DFT results

crystal & system & method & remark & reaction energy for chemisorption from the gas, with reaction at the surface (negative = exothermic) [eV] \\
\hline
MoF6 adsorbed on fluorinated wurtzite ZnO(10-10), with 11.9 F per nm² & coverage 0.75 per nm², reacted: split into MoOF5 (with O from the surface, on Zn) and F (on Zn), 1 Mo-F bond opened & r2SCAN+rVV10 & not checked against measurements; the surface is metastable, as it has a lower form; other products may be lower & -1.88 \\